DFT results

formula	symmetry	functional	result
Zn₅AuPd₄	#123	DFT-r2SCAN	unscreened plasma energy of the conduction electrons 6.99 eV; smallest principal value of unscreened ħω_p 6.39 eV; −ε1/ε2 at 633 nm 1.3; αs (opaque sample) 27 %; daylight transmittance of a 10 nm film 45 %; hyperbolic window width 0.00 eV
CdC₂O₂N₂H₆I₂	#2	r²SCAN+rVV10	electron effective mass at 8° from the a axis 0.55 m_0; effective electron mass along a direction 16° from [010] 2.1 m_0; effective electron mass at 8° to the ab-plane normal 12 m_0
In₃Au₂Y₃	#189	DFT-r2SCAN	plasma frequency ωp 4.10 eV; rms Fermi velocity ⟨v_F²⟩^(1/2) 5.89 ×10⁵ m/s; product of electrical resistivity ρ and carrier mean free path λ 17.7 ×10⁻¹⁶ Ω m²; minimum unscreened plasma frequency 3.10 eV; maximum plasma frequency 5.60 eV; product of bulk resistivity and mean free path (ρ0λ) along the optimal axis 10.1 ×10⁻¹⁶ Ω m²
Ra₂TeSe₂	#139	r²SCAN+rVV10 shifted to the HSE06 gap	calculated absorption onset energy minus bandgap 0.53 eV; direct absorption onset at α = 10 μm⁻¹ 2.76 eV; optical absorption coefficient for vertical transitions at a wavelength of 589 nm 0.00 per μm; ideal solar cell efficiency η (thickness L = 0.5 μm, direct absorption) 8.4 %
Au₅AgSr₆	#65	DFT-r2SCAN	R at λ = 450 nm 29 %; R at λ = 550 nm 40 %; R at λ = 633 nm 44 %; R at λ = 650 nm 48 %
Tl2HgMnCl6	C2/m	r²SCAN+U+rVV10 shifted to the HSE06 gap	b-axis refractive index at 589 nm 2.11; refractive index n for 589 nm light polarised at 15° to the c axis 2.14; n (λ = 589 nm, E at 21° to a) 2.16
Mo₂Ti₃Si₃	#38	DFT-r2SCAN	ρλ figure of merit along the worst transport axis 39.9 ×10⁻¹⁶ Ω m²; current spin polarisation P 6 %
HfBeCs₂Te₄	#70	r²SCAN+rVV10	electron occupation of the 5p subshell per cesium atom 6.0; band center ε_5p − E_VBM of occupied Cs states -8.53 eV; electron occupation of the 5d subshell per hafnium atom 2.9; electron occupation of the 5s subshell per tellurium atom 1.7; band center ε_5s − E_VBM of occupied Te states -10.37 eV; electron occupation of the 5p subshell per tellurium atom 4.6
HgAgCl	#31	r²SCAN+rVV10	energy spacing of the two uppermost valence bands 1.36 eV
GdMnSbO6	P312	r²SCAN+U	EFG Vzz (O) -8.11 ×10²¹ V/m²; EFG asymmetry parameter η at the O site 0.61; size of the O NMR quadrupolar coupling CQ 5.02 MHz; highest-frequency O NQR line 1.42 MHz
RuFeSc	#74	DFT-r2SCAN	first-neighbor distance r(Fe–Fe) 2.51 Å; dNN(Fe–Ru) 2.54 Å; dNN(Sc–Fe) 2.97 Å
Hf₃Te₄	#12	r²SCAN+rVV10	formation energy -0.87 eV atom⁻¹
SnHf₃	#139	DFT-r2SCAN	first-neighbor distance r(Hf–Hf) 3.04 Å; dNN(Hf–Sn) 3.04 Å
Co₂CaCP	#63	DFT-r2SCAN	size of the Co NMR quadrupolar coupling CQ 43.2 MHz; highest-frequency Co NQR line 9.22 MHz; EFG Vzz (C) -3.45 ×10²¹ V/m²; EFG asymmetry parameter η at the C site 0.53; EFG Vzz (P) 1.40 ×10²¹ V/m²; EFG asymmetry parameter η at the P site 0.50
InMg₂N	#166	DFT-r2SCAN	plasma frequency ωp 5.10 eV; rms Fermi velocity ⟨v_F²⟩^(1/2) 8.91 ×10⁵ m/s; product of electrical resistivity ρ and carrier mean free path λ 19.5 ×10⁻¹⁶ Ω m²; minimum unscreened plasma frequency 1.99 eV; maximum plasma frequency 6.08 eV; product of bulk resistivity and mean free path (ρ0λ) along the optimal axis 14.3 ×10⁻¹⁶ Ω m²
V2W7	P-3m1	DFT-r2SCAN	Im ε_inter at ħω = 0.5 eV 30; Im ε_inter at ħω = 0.75 eV 32; Im ε_inter at ħω = 1 eV 38; Im ε_inter at ħω = 1.25 eV 35; Im ε_inter at ħω = 1.5 eV 32; Im ε_inter at ħω = 2 eV 23
K₃Sb₂N₂O₆F₇	#12	DFT-r2SCAN	dNN(N–O) 1.25 Å; dNN(Sb–F) 1.95 Å; dNN(K–F) 2.76 Å
ScCeRb₂S₄	#10	r²SCAN+rVV10 shifted to the HSE06 gap	refractive index n (λ → ∞) 2.06; ion-clamped dielectric constant 4.24; 589 nm refractive index 2.13; Δn (long-wavelength limit) 0.109; birefringence (λ = 589 nm) 0.138; direct absorption onset at α = 1 μm⁻¹ 2.62 eV
CsCuCl₃ (cesium copper trichloride)	#12	r²SCAN+rVV10	net magnetic moment μ 0.20 μB/atom
CuAu6Ga2	C2/m	DFT-r2SCAN	electron occupation of the 4p subshell per gallium atom 2.4; band center ε_4p − EF of occupied Ga states -4.52 eV
AuY₂	#36	DFT-r2SCAN	net magnetic moment μ 0.00 μB/atom
LaYSbO2	I4mm	DFT-r2SCAN	hyperbolic window width 1.73 eV; mean imaginary part of the interband dielectric function from 800 to 2500 nm 0.16
scheelite-type holmium orthovanadate	-	DFT-r2SCAN	ab-plane hole mass 2.2 m_0; c-axis hole effective mass 10 m_0
K2LiAlBi2	Ibam	r²SCAN+rVV10	dNN(Al–Bi) 2.82 Å; dNN(Li–Bi) 2.97 Å; dNN(K–Bi) 3.55 Å